4H-silicon carbide, palladium replacing silicon (Pd$_{Si}$), 4H polytype, hexagonal (h) Si site, charge -1, 3 unpaired electrons, no free-carrier scattering, 1e20 defects/cm³, averaged over directions; PBEsol (partly with r2SCAN force constants) + T-matrix and Boltzmann transport (remark: the same calculation in r2SCAN missed its lab check on dopants that give free carriers; the defect's scattering is probably a little low; leaves out scattering by the defect's spin or reorientation; from a small supercell, whose images affect the defect strongly); κ$_{lat}$ at 300 K with the defect modeled as a pure force-constant perturbation 253 W/m·K